| Formula | Case | Theory | Remark | Length of the shortest adsorbate-to-surface Ru-Ni bond [angstrom] | Length of the shortest adsorbate-to-surface Ru-Si bond [angstrom] | Length of the shortest adsorbate-to-surface C-Ni bond [angstrom] | Length of the shortest adsorbate-to-surface C-Si bond [angstrom] | Largest change in Ru–C bond distance upon adsorption [angstrom] | Largest change in C–C bond distance upon adsorption [angstrom] |
|---|---|---|---|---|---|---|---|---|---|
| Ru(EtCp)2 adsorbed on bare NiSi(010), in the setting Pnma, whose b is the shortest axis | coverage 0.44 per nm², intact | r²SCAN+rVV10 | partly dissociated, with a bond stretched by over 18%; the thin slab distorts; the surface is metastable, as it has a lower form | 2.95 | 2.34 | 2.32 | 1.97 | 2.275 | 0.079 |